GGA-PBEsol run on Mg14CuAl [No. 187], neutral Mg vacancy (V_{Mg}) (next to 2 Al and 10 Mg), 48 atoms/cell finished: density of states within about 0.4 eV of the Fermi level = 0.371 states/eV per atom
HSE06 hybrid DFT run on Ta2Ti6Si5Ge3 [No. 6], substitutional Nb on the Ta site (Nb_{Ta}) (next to 3 Ge, 5 Si, 2 Ta and 2 Ti), substitution level 1/4 finished: density of states within about 0.4 eV of the Fermi level = 0.408 states/eV per atom
GGA-PBEsol run on Ni3In [Pm-3m] finished: density of states within about 0.4 eV of the Fermi level = 1.141 states/eV per atom, spin polarisation near the Fermi level = -27.79 %, largest spin moment on one atom = 0.247 μB
r2SCAN+SOC run on Ta2Mo3 [No. 166], neutral Mo vacancy (V_{Mo}) (next to 4 Mo and 4 Ta), 35 atoms/cell finished: density of states within about 0.4 eV of the Fermi level = 0.592 states/eV per atom